Calculated properties

Task: estimate the DFT (r2SCAN) result for Co7Ge3 (space group C2/m).
Answer: bulk resistivity times mean free path along the axis where the product is largest 14.7 ×10⁻¹⁶ Ω m² and current spin polarization 82 %

Q: What does DFT (r2SCAN) give for Ir2InGa2 (space group P4/mbm)?
A: The bulk resistivity times mean free path along the axis where the product is largest is 24.0 ×10⁻¹⁶ Ω m².

Task: estimate the DFT (r2SCAN) result for Y3RuRh2 (space group P4/mmm).
Answer: bulk resistivity times mean free path along the axis where the product is largest 14.8 ×10⁻¹⁶ Ω m²

Task: estimate the DFT (r2SCAN) result for YSc5Cu6 (space group Immm).
Answer: bulk resistivity times mean free path along the axis where the product is largest 12.2 ×10⁻¹⁶ Ω m²

Task: estimate the DFT (r2SCAN) result for Ca2Pt4CuAs3 (space group P-4m2).
Answer: bulk resistivity times mean free path along the axis where the product is largest 24.5 ×10⁻¹⁶ Ω m²

Q: What does DFT (r2SCAN) give for GaZr3N2 (space group P63/mmc)?
A: The bulk resistivity times mean free path along the axis where the product is largest is 22.8 ×10⁻¹⁶ Ω m².

Task: estimate the DFT (r2SCAN) result for RhPt5B3 (space group C2/m).
Answer: bulk resistivity times mean free path along the axis where the product is largest 31.4 ×10⁻¹⁶ Ω m²

Q: What does DFT (r2SCAN) give for TiPd4Al5 (space group P4/mmm)?
A: The bulk resistivity times mean free path along the axis where the product is largest is 15.2 ×10⁻¹⁶ Ω m².